[r2SCAN+rVV10] ordered Mg0.5Hg0.25Zn0.25Te in I-4: atomic volume = 32.3 A^3/atom
[r2SCAN, harmonic] Sc3Ru3GeSi2 in P-62m, element: Ge: single-axis r.m.s. atomic displacement √⟨u²⟩ of Ge at T = 298 K (r2SCAN meta-GGA) = 0.065 Å